Calculated properties

When V_O in cuprite (copper(I) oxide) (charge 0, atom: Cu with 1 O at 1.94 Å and 3 Cu at 2.43 to 2.44 Å, 1.5 Å from the defect) is calculated with HSE06 ΔSCF on r²SCAN geometries (remark: such values missed their lab check, which had only other elements), the Cu 2p core-level shift relative to the perfect crystal is -0.06 eV.